DD-r²SCAN run on beta-Si3N4, Si_N-B_Si associate, N site with Si coordination number 3 and average bond distance 1.73 Å, supercell moment 0 μB for charge 0, 1 μB for charge -1 (remark: the same atoms are lower as another defect; one charge is never the lowest (negative U); such values missed their lab check) finished: emission width at 0 K (hole capture at charge -1) = 0.45 eV
r2SCAN run on amorphous ternary oxide containing gallium and zinc in a mole ratio of 1 to 1, O atom (bonded to 2 Ga and 1 Zn; 2.55 Å from the defect) at interstitial H (charge +1; as a hydroxyl; nearest metals Ga at 2.4 Å, Zn at 2.7 Å, Ga at 2.8 Å, Zn at 2.8 Å and Ga at 3.4 Å) (remark: such values missed their lab check; a learned potential made the glass) finished: quadrupole coupling C_Q of ¹⁷O = 4.52 MHz, field-gradient asymmetry η = 0.33
optB88-vdW//rev-vdW-DF2 run on SiH3SiH2 adsorbed on the mixed cobalt/silicon-terminated (100) face of CoSi already covered with 4.3 PF3 species per square nanometer, lateral cell area: 1.17 nm² (remark: the same calculation in rev-vdW-DF2 missed its lab check on clean surfaces) finished: formation energy (against SiH4(g) and H2(g)) = -0.62 eV, change in adsorption energy from the clean surface (positive if weaker) = 1.50 eV
r2SCAN run on am-In2O3, O atom (bonded to 4 In at 2.12 to 2.45 Å), pristine, quenched model 5 (remark: such values missed their lab check; a learned potential made the glass) finished: quadrupole coupling C_Q of ¹⁷O = -3.06 MHz, field-gradient asymmetry η = 0.62
r2SCAN run on amorphous oxide with a metal composition of In:Ga:Zn = 1:3:6, 15 non-hydroxyl O atoms (those within 4 Å of the defect) at an O vacancy holding two H (charge +2; as one H on metal and a hydroxyl; the missing O was bonded to 3 In and 1 Zn; nearest metals In at 2.2 Å, In at 2.4 Å, Zn at 2.5 Å, In at 3.1 Å and In at 3.2 Å) (remark: not checked against measurements; a learned potential made the glass; without the cell's charged background, about 0.2 eV higher per unit of positive charge) finished: mean initial-state O 1s binding-energy shift (relative to the same atoms without the defect) = 0.19 eV
CCSD(T) with measured sublimation enthalpies and rev-vdW-DF2's formation energy of the solid run on net deposition reaction Ti(C6H6)2 (g) + 3 SiH2Cl2 (g) -> TiSi (s) + 2 C6H6 (g) + 2 SiHCl3 (g) + 2 H2 (g) finished: reaction enthalpy at 298 K = -1.70 eV
HISS run on Ga_Si near the interface of the SiO2-capped polar faces of Al0.25Ga0.75N, interface 2 between Al0.25Ga0.75N (N face, (000-1)) and amorphous SiO2, 1.2 Å into the SiO2, mixed site with 1 N and 3 O neighbours (remark: one site in one model; includes a wider rearrangement of the stack; involves a charge at which the stack's own anions bond to each other; the same calculation in HSE06 missed its lab check) finished: transition level above valence band of Al0.25Ga0.75N (+1/-1) = 1.81 eV
HSE06 ΔSCF on r²SCAN+rVV10 geometries run on HfO2 (amorphous, 6.7 surface OH per nm²), N atom (in C11H24HfN3; bonded to 2 C and Hf; one of 2 alike) of reacted HfCp(NMe2)3 (split into C9H17HfN2 (on O) and C2H7N (with H from the slab, with no bond to the surface)), surface coverage 0.84 nm⁻² (remark: not checked against measurements; one small patch, and a learned potential made the glass; other products may be lower) finished: core-level N 1s binding-energy shift (relative to N bonded to 2 C and Hf in gaseous HfCp(NMe2)3, a mean over 3 such atoms) = -1.48 eV